Simulation summary

* monoclinic H4MgCdO4 (C2/m), freestanding sheet, 2 layers: r2SCAN+D3(BJ) ionization energy 4.28 eV